Simulation summary

| Crystal | Symmetry | System | Functional | Remark | Result | experimental value |
|---|---|---|---|---|---|---|
| AlGaInAs3 | P3m1, trigonal | Al_Ga^0 center, 24-atom cell, from the pure elements | rSCAN | doubtful: it includes the strain energy of another functional's geometry | defect formation energy -0.39 eV | - |
| In2O3 | P3121, trigonal | - | DFT-PBEsol | - | calculated VBM–CBM gap 0.32 eV | In2O3 (cubic, Ia-3): band gap 2.8 eV |